Calculated properties

## MoVS<sub>4</sub> (P-6m2, #187)
rev-vdW-DF2 results
unit cell dimension a: 3.164 Å
cell parameter along the c axis: 12.07 Å
theoretical density: 4.365 g/cm^3
mean nearest-neighbor separation: 2.380 Å
d<sub>min</sub>(Mo–first shell): 2.407 Å
longest Mo–neighbour distance in the first coordination sphere: 2.407 Å

## TaSbO<sub>5</sub> (P2/m, #10)
SevenNet-l3i5+D3(BJ) (machine-learned potential) results
remark: without LO-TO splitting
maximum zone-center phonon frequency (no LO-TO splitting): 942 cm⁻¹